First-principles data

the reaction MoCp2Cl2* → Mo(cyclo[CCHCHCHCH])CpCl2* + H* on Mo(110) precovered with 11.4 H per nm² (1.75 nm² cell) was studied in rev-vdW-DF2 (remark: this method missed its lab check on clean surfaces' barriers; it binds differently on the clean surface), where its transition-state destabilisation relative to the clean surface, both energies referenced to the gas (positive = less stable) equals 1.12 eV.
Interstitial O next to a vacancy of Al in ScAl (Pm-3m) was studied in PBEsol + defect scattering theory (remark: not checked against measurements), where its residual resistivity increase per at.% of defects, dilute limit equals 21.1 μΩ cm per at.%.
Within LC-ωPBE-D3(BJ)/SMD//B3LYP-D4, the cleavage of the Si–Ge bond by HF in water for the SiH₂(GeH₃)-GeH₃ cluster model of SiGe (1 extra explicit H2O, etchant concentration 1 mol/L, stepwise via adduct) (remark: this method missed its lab check; a structure keeps a stray imaginary mode) is found to have a Gibbs energy ΔG of the post-reactive complex relative to the reactants at infinite separation (25 °C) of -37.8 kJ mol⁻¹.
One impact of a neutral 50 eV Ar atom on rearranged form of amorphous Si3N4 with F and NH (incident at 75° from the normal, on a line that passes 1.95 Å from F 0.4 Å below the top and 1.99 Å from H 0.7 Å above the top, slab at 0 K) was studied in r2SCAN molecular dynamics (remark: one trajectory, not a mean; a learned potential made the glass), where its largest depth attained by Ar along the inward normal from the uppermost host atom (negative above it) equals -0.78 Å, its shortest distance reached between the projectile and any fluorine atom equals 1.64 Å, its shortest distance reached between the projectile and any hydrogen atom equals 1.93 Å, its shortest distance reached between the projectile and any nitrogen atom equals 2.77 Å, its shortest distance reached between the projectile and any silicon atom equals 3.06 Å and its largest kinetic energy acquired by a recoiling Si atom of the target equals 3.44 eV.
Me-amd elimination, SiIN(C(CH₃)(NCH₃))(CH₃)* → Me-amd* + SiI*, on Ni/Si-terminated NiSi(010) (b < a < c axis convention) (Me-amd: N,N'-dimethylacetamidinate) was studied in r2SCAN+rVV10//rev-vdW-DF2 (remark: the same calculation in rev-vdW-DF2 missed its lab check; the barrier may be too low, as DFT didn't follow the whole path), where its barrier height from the adsorbed reactant to the transition state equals 0.22 eV.
Within r2SCAN+rVV10, dicobalt hexacarbonyl tert-butylacetylene adsorbed on hydroxylated rutile SnO2(110), with 4.7 terminal OH and 4.7 bridging OH per nm² (coverage 0.78 × 10¹⁴ cm⁻², molecular state) is found to have an E_def(surface) of 0.02 eV, a ΔE_def of the adsorbate of 0.01 eV, an interaction energy of the deformed adsorbate and surface of -0.94 eV and a dispersion component of the adsorption energy from the nonlocal correlation functional of -0.69 eV.
Within HSE, Ga on P's site in zinc-blende GaP (F-43m) (in its lowest form at each charge) (remark: not checked against measurements) is found to have a V_rel (q = -1, E_F = VBM) of 8.5 Å³, a defect relaxation volume in charge state -1 at E_F = E_CBM of 11.8 Å³, a slope of defect formation energy vs. (001) biaxial tensile strain, charge state -1, Fermi level at VBM of -53 meV/%, a lowest slope of formation energy vs. tensile strain among defect orientations, uniaxial stress along [110], charge -1, Fermi level at the valence band maximum of -48 meV/% and a strain coefficient of the formation energy (tension positive) for uniaxial loading along [110] with free lateral relaxation, most positive over orientations, charge -1, Fermi level at E_V of -5 meV/%.
Within DD-r2SCAN, a pair made of chlorine in an interstitial position and substitutional carbon in diamond cubic elemental silicon (Fd3̄m) (total spin moment of 1 μB in the 0 charge state and 0 μB in the -1 charge state, with a metastable structure in the 0 charge state) (remark: it has rearranged away from the named sites; such barriers missed their lab check, and real ones can be far lower) is found to have a classical barrier to electron trapping by the defect in charge state 0, from configuration-coordinate curves of 0.01 eV, a ΔE_b for e⁻ capture (Marcus), initial charge state 0 of 0.01 eV and a Marcus-theory energy barrier to hole capture, initial charge -1 of 0.71 eV.
N-site-doped InN (P63mc, [Se]/([Se]+[N]) = 6.25%, N_Se = 2.0×10²¹ cm⁻³) (non-SOC calculation, ordered array of neutral impurities, host at its undoped r2SCAN lattice constants) was studied in TASK on r2SCAN geometries (remark: the same calculation in HSE06 missed its lab check), where its Fermi level with the valence band maximum set to zero equals 2.546 eV, its blue shift of the absorption edge equals 2.234 eV, its electron optical effective mass equals 0.532 m₀ and its ω_p (unscreened) equals 2.28 eV.
Within DLPNO-CCSD(T)/CBS//B3LYP-D4 plus ωB97M-V/SMD solvation, the aqueous oxidation of the Si-P bond of SiH2(OH)-PH2 (a cluster model of phosphorus-doped silicon) by H2O2 with HF (3 further explicit waters, etchant at 1 mol/L, its parts already together, a second alternative to the lowest path found, multistep oxidation) (remark: this method missed its lab check) is found to have an overall free-energy barrier ΔG‡ (25 °C, largest climb from the reactants or any earlier minimum) of 97.7 kJ mol⁻¹.
An O atom (bonded to 3 In and 1 Ga; 2.79 Å from the defect) at an O vacancy holding two H (charge +2; as one H on metal and a hydroxyl; the missing O was bonded to 2 In and 1 Ga; nearest metals In at 2.0 Å, In at 2.1 Å, Ga at 2.8 Å, Ga at 3.0 Å and Ga at 3.4 Å) in amorphous multicomponent oxide with In, Ga and Zn cations in a mole ratio of 3:2:1 was studied in r²SCAN (remark: not checked against measurements; a learned potential made the glass; without the cell's charged background, about 0.2 eV higher per unit of positive charge; with the core hole its sign may differ), where its O 1s XPS binding energy shift (initial-state approximation) referenced to the mean of all O sites in the defect-free film equals 0.25 eV and its O 1s binding energy shift in the initial-state approximation, relative to the same atom without the defect equals 0.12 eV.
One impact of a neutral 50 eV Ar atom on free sheet of graphene (incident at 55° from the normal, on a line that passes 1.92 Å from C at the top and 1.27 Å from C at the top, slab at 0 K, depths below the host's highest atom, negative above it) was studied in r2SCAN molecular dynamics (remark: one trajectory, not a mean), where its kinetic energy (KE) of the substrate atoms at a simulation time of 126 fs equals 13.06 eV.
Mg on Al's site next to Y on Al's site in alpha-Al2O3 (R-3c) (charge 0, spin 1/2, about C1 symmetry, nucleus: O with 2 Al at 1.85 to 1.92 Å, 1 Mg at 2.00 Å and 1 Y at 2.11 Å, 2.22 Å from the atom with the most spin) was studied in HSE, where its site-projected net spin of p character (PAW sphere) equals 0.250 electrons.
An O atom (neighbours Ga at 1.83 Å (which has 4 O), Ga at 1.86 Å (3 O), Zn at 2.09 Å (5 O); 3.73 Å from the defect) at an O vacancy holding one H (charge 0; as H on metal; the missing O was bonded to 2 Ga and 1 Zn; nearest metals Ga at 1.8 Å, Ga at 2.0 Å, Zn at 2.4 Å, Ga at 3.6 Å and Ga at 3.6 Å) in amorphous gallium zinc oxide with an atomic Ga:Zn ratio of 2:1 was studied in HSE06 on r2SCAN geometries (remark: not checked against measurements; a learned potential made the glass; it may ionize in a larger cell; this form is never the stable one in HSE06), where its A_iso(¹⁷O) equals -85.0 MHz, its principal value of A(¹⁷O) with the smallest magnitude equals -72.0 MHz, its intermediate-magnitude principal component of the oxygen-17 hyperfine interaction equals -73.0 MHz and its principal value of A(¹⁷O) with the largest magnitude equals -109 MHz.
inward migration of N at the Al₃Ti(110) surface with Al termination (weakest-bound N_ads of 4 per cell (5.7 atoms nm⁻²), starting in the first 2.15 Å below the surface and ending 2.15–5 Å below it, both at minimum-energy sites, coadsorbates staying on the surface) was studied in RPBE + harmonic transition-state theory on rescaled rev-vdW-DF2 geometries and vibrations (remark: not checked against measurements; a lower route may have been missed), where its log₁₀(k/s⁻¹) at 200 °C equals 1.4, its log₁₀(k/s⁻¹) at 300 °C equals 3.4 and its log₁₀(k/s⁻¹) at 400 °C equals 4.8.
Within r2SCAN+rVV10, layered hexagonal (held flat) AlN with Mg on 12.5% of the cation sites and Zr on 12.5% of the cation sites, with the dopants filling whole columns along c (fully relaxed Al₃₆Mg₆Zr₆N₄₈ supercell) (remark: the same calculation in HSE06 missed its lab check) is found to have a theoretical VBM–CBM gap (counting any defect levels) of 2.30 eV.